rev-vdW-DF2 predicts that Sc(acac)3(s) (molecular crystal, space group Pbca, 8 formula units per primitive cell, hypothetical packing copied from the V analogue) (remark: this method missed its lab check on differences between like compounds) has a zero-point energy contribution to the sublimation enthalpy of -6.4 kJ mol⁻¹.

rev-vdW-DF2 predicts that the sublimation Ta2(OiPr)8(OMe)2(s) → Ta2(OiPr)8(OMe)2(g) (molecular crystal, space group P-1, 1 formula unit per primitive cell) (remark: this method missed its lab check on differences between like compounds) has a zero-point energy contribution to the sublimation enthalpy of -1.7 kJ mol⁻¹.

rev-vdW-DF2 predicts that solid Co(C6H10)(C5H5) (C6H10 has SMILES C=C(C)C(=C)C) (molecular crystal, space group P21/c, 4 formula units per primitive cell) (remark: this method missed its lab check on differences between like compounds) has a zero-point energy contribution to the sublimation enthalpy of -3.5 kJ mol⁻¹.

rev-vdW-DF2 gives solid Ga(PMe3)Cl3 (hypothetical molecular crystal built by substitution into the Al analogue's structure, P21/m, 2 f.u. per primitive cell) (remark: this method missed its lab check on differences between like compounds) a zero-point energy contribution to the sublimation enthalpy of -3.0 kJ mol⁻¹.

rev-vdW-DF2 predicts that the sublimation In2(OtBu)6(s) → In2(OtBu)6(g) (molecular crystal, space group P-1, 1 formula unit per primitive cell, an ordered model of a disordered crystal) (remark: this method missed its lab check on differences between like compounds) has a zero-point energy contribution to the sublimation enthalpy of -3.0 kJ mol⁻¹.

rev-vdW-DF2 predicts that crystalline Ni(C5H5)2 (crystalline molecular solid, P21/c, 2 formula units per primitive unit cell, crystallographic disorder removed in the model) (remark: this method missed its lab check on differences between like compounds) has a zero-point energy contribution to the sublimation enthalpy of -3.8 kJ mol⁻¹.

rev-vdW-DF2 gives crystalline AsI3 (R-3 molecular crystal with 2 formula units in the primitive unit cell) (remark: this method missed its lab check on differences between like compounds; the crystal's bond lengths may be wrong, to judge by measurements) a zero-point energy contribution to the sublimation enthalpy of -1.0 kJ mol⁻¹.

rev-vdW-DF2 predicts that the sublimation Sb2Cl10(s) → Sb2Cl10(g) (SMILES [Cl][Sb-]1([Cl])([Cl])([Cl])[Cl+][Sb-]([Cl])([Cl])([Cl])([Cl])[Cl+]1) (molecular crystal, space group P21/c, 4 formula units per primitive cell) (remark: this method missed its lab check on differences between like compounds) has a zero-point energy contribution to the sublimation enthalpy of -1.9 kJ mol⁻¹.

rev-vdW-DF2 gives the direct conversion of solid ZrF4 into ZrF4 vapor (framework structure, space group P42/m, 8 formula units per primitive cell) (remark: this method missed its lab check on differences between like compounds) a zero-point energy contribution to the sublimation enthalpy of -6.1 kJ mol⁻¹.

rev-vdW-DF2 predicts that solid Fe(C7H7O)2 (C7H7O has SMILES CC([O-])=C1C=CC=C1) (molecular crystal, space group P21/c, 4 formula units per primitive cell) (remark: this method missed its lab check on differences between like compounds) has a zero-point energy contribution to the sublimation enthalpy of -5.5 kJ mol⁻¹.

rev-vdW-DF2 predicts that the sublimation 2 NbOCl3(s) → Nb2Cl6O2(g) (chain structure, space group P-421m, 4 formula units per primitive cell) (remark: this method missed its lab check on differences between like compounds) has a zero-point energy contribution to the sublimation enthalpy of -2.7 kJ mol⁻¹.

rev-vdW-DF2 gives the direct conversion of solid Mo2O2Cl8 into Mo2O2Cl8 vapor (molecular solid, P-1, 1 f.u. per primitive cell) (remark: this method missed its lab check on differences between like compounds) a zero-point energy contribution to the sublimation enthalpy of -2.3 kJ mol⁻¹.